With PET-OMAD-S (machine-learned potential), we obtain for Pb2ZrSnO6 (space group P4mm) (uniaxial strain ∥ [001]: -3.6%, transverse dimensions constant) an energy relative to the unstrained structure of 14.41 meV/atom and a uniaxial stress (+ tensile, − compressive) of -9.961 GPa.
Calculations on alpha-manganese(II) telluride (uniaxial strain ∥ [0001]: -4.5%, transverse dimensions constant) with PET-OMat-S (machine-learned potential) (remark: doubtful: it relaxed to a cell whose proportions differ from the given one's by over 8%) yield an energy relative to the unstrained structure of 12.05 meV/atom and a uniaxial stress (+ tensile, − compressive) of -3.627 GPa.
With DFT-PBEsol, we obtain for ordered Hf0.5Zr0.5O2 (space group P2_1) ((001) plane strained biaxially by -2.4%) an energy relative to the unstrained structure of 18.18 meV/atom and an average in-plane normal stress (+ tensile, − compressive) of -10.43 GPa.
Calculations on In5GaN6 (space group Pmm2) ((001) plane strained biaxially by +4.5%) with MACE-MPA-0 (machine-learned potential) yield an energy relative to the unstrained structure of 23.21 meV/atom and an average in-plane normal stress (+ tensile, − compressive) of 5.170 GPa.
Calculations on SnGeSi2O8 (space group Pm) (-0.75% biaxial strain in the (001) plane) with rigid-ion Morse (force field) yield an energy relative to the unstrained structure of 1.488 meV/atom and an average in-plane normal stress (+ tensile, − compressive) of -3.395 GPa.
Calculations on ordered Sn0.2Si0.8C (space group Imm2) (-4.5% equibiaxial strain in (001), other strain components zero) with GFN1-xTB (tight binding) yield an energy relative to the unstrained structure of 74.29 meV/atom and an average in-plane normal stress (+ tensile, − compressive) of -25.19 GPa.
With PET-OMat-S (machine-learned potential), we obtain for AuAg3 (space group Pmmn) (-1.2% uniaxial strain along [010]) an energy relative to the unstrained structure of 0.775 meV/atom and a uniaxial stress (+ tensile, − compressive) of -1.162 GPa.
Calculations on a sheet of Sn3PbO4 (+1.6% uniaxial strain in its plane, at right angles to a shortest lattice vector, other dimensions held) with PET-MAD-S 1.6 (machine-learned potential) yield an energy relative to the unstrained structure of 2.243 meV/atom and a σ_2D (uniaxial, tensile positive) of 1.240 N/m.
Calculations on SrCuSb (space group P63/mmc) (+2% uniaxial strain along [0001]) with PET-MAD-S 1.6 (machine-learned potential) yield an energy relative to the unstrained structure of 2.024 meV/atom and a uniaxial stress (+ tensile, − compressive) of 1.417 GPa.
Calculations on Ti4AlN3 (space group P63/mmc) (+3% uniaxial strain along [0001], other dimensions held) with GFN1-xTB (tight binding) yield an energy relative to the unstrained structure of 7.287 meV/atom and a uniaxial stress (+ tensile, − compressive) of 7.135 GPa.
Calculations on TaNbO5 (space group P2/m) (+2.25% equibiaxial strain in (001), other strain components zero) with DFT-PBE yield an energy relative to the unstrained structure of 2.259 meV/atom and an average in-plane normal stress (+ tensile, − compressive) of 1.127 GPa.
With DFT-PBE, we obtain for ZrGeSi4N8 (space group R3m) (+2% biaxial strain in the (11-20) plane) an energy relative to the unstrained structure of 10.33 meV/atom and an average in-plane normal stress (+ tensile, − compressive) of 8.135 GPa.